Computed values

[r²SCAN with HSE06 band edges] FeSbSe (P21/c, monoclinic), missing Sb atom (remark: further charges may be stable): unpaired electron number in the q = +2 state = 3, unpaired electron number in the q = 0 state = 1, unpaired electron number in the q = -2 state = 3
[r²SCAN with HSE06 band edges] TiGeO4 (P21/c), Ge on Ti's site (remark: Its formation energy is below zero at every Fermi level, so either the crystal takes up this defect in bulk, or a competing phase that would limit it isn't listed): unpaired electron number in the q = +1 state = 1, unpaired electron number in the q = 0 state = 0.00
[r²SCAN+rVV10 with HSE06 band edges] ZnBr2 (I41/acd), In on Zn's site: unpaired electron number in the q = +1 state = 0.00, unpaired electron number in the q = 0 state = 1, unpaired electron number in the q = -1 state = 0.00
[r²SCAN with HSE06 band edges] InGa7N8 (Cm, monoclinic), Mg atom occupying a Ga lattice site, Wyck. 2a, frac. coords. 0.09 0 0.67 (remark: further charges may be stable): unpaired electron number in the q = 0 state = 1, unpaired electron number in the q = -1 state = 0.00
[r²SCAN with HSE06 band edges] indium gallium zinc oxide (R3m, rhombohedral), Ce atom occupying a Zn lattice site (remark: further charges may be stable): unpaired electron number in the q = +2 state = 0.00, unpaired electron number in the q = +1 state = 1
[r²SCAN with HSE06 band edges] DyOF (R-3m), F vacancy (remark: further charges may be stable): unpaired electron number in the q = +1 state = 0.00, unpaired electron number in the q = 0 state = 1, unpaired electron number in the q = -1 state = 0.00
[r²SCAN with HSE06 band edges] Li2Pt(IO3)6 (P3, trigonal), Zn atom occupying a Li lattice site, Wyck. 1a, frac. coords. 0 0 0: unpaired electron number in the q = +1 state = 0.00, unpaired electron number in the q = 0 state = 1, unpaired electron number in the q = -1 state = 0.00
[r²SCAN+rVV10 with HSE06 band edges] Cd3SeS2 (Fdd2, orthorhombic), S self-interstitial: unpaired electron number in the q = +1 state = 1, unpaired electron number in the q = 0 state = 0.00
[r²SCAN with HSE06 band edges] H-type lanthanum disilicate, N atom occupying an O lattice site, Wyckoff 2i, at 0.3 0.9 0.98 in direct coordinates: unpaired electron number in the q = +3 state = 0.00, unpaired electron number in the q = +2 state = 1, unpaired electron number in the q = +1 state = 0.00, unpaired electron number in the q = 0 state = 1, unpaired electron number in the q = -1 state = 0.00
[r²SCAN with HSE06 band edges] CoBO3 (R-3c, rhombohedral), Co self-interstitial (remark: further charges may be stable): unpaired electron number in the q = +2 state = 3, unpaired electron number in the q = +1 state = 4, unpaired electron number in the q = 0 state = 5
[r²SCAN with HSE06 band edges] AgAsTeO6 (P-31c, trigonal), Mo atom occupying an As lattice site: unpaired electron number in the q = +1 state = 0.00, unpaired electron number in the q = 0 state = 1
[r²SCAN+rVV10 with HSE06 band edges] KAuSe (Cmcm, orthorhombic), missing Au atom: unpaired electron number in the q = +1 state = 0.00, unpaired electron number in the q = 0 state = 1, unpaired electron number in the q = -1 state = 0.00